First-principles data

PBE+D3(BJ) gives tetragonal MgSn5O6 (P4mm, #99) (-0.75% biaxial strain parallel to (001)) an atomic volume of 17.2 A^3/atom.
PBE gives tetragonal Sr2TiSnO6 (P4/mbm, #127) an atomic volume of 12.9 A^3/atom.
CHGNet 0.3.0 (machine-learned potential) gives tetragonal BaCaOSe (P4/mmm, #123) (at 3 GPa) an atomic volume of 24.2 A^3/atom.
PBE+D3(BJ) gives 2H-tin disulfide (P-3m1, #164) an atomic volume of 22.6 A^3/atom.
PBE predicts that tetragonal Mg2HfZrO6 (P4/mmm, #123) has an atomic volume of 13.7 A^3/atom.
PET-MAD-S 1.6 (machine-learned potential) predicts that tetragonal Sc2TaNbO8 (I-4, #82) has an atomic volume of 10.9 A^3/atom.
PET-OMAD-S (machine-learned potential) gives tetragonal CoNiAl2 (P4/mmm, #123) (-1.2% biaxial strain parallel to (100)) an atomic volume of 11.4 A^3/atom.
PBE predicts that hexagonal ordered Ta0.5Nb0.5P (P-6m2, #187) (at 16 GPa) has an atomic volume of 14.9 A^3/atom.